With r²SCAN, we obtain for a free-standing 1.22 nm thick (100) film of PtAl (P213) (10 atomic layers, both faces Al/Pt-terminated and cut 0.92 Å above the next Al/Pt layer, with 4.2 F atoms/nm² adsorbed in an ordered layer on the top face) (remark: not checked against measurements) a surface binding energy per adsorbed F atom with respect to ½ F2 (negative if favourable, not ZPE-corrected) of -4.11 eV.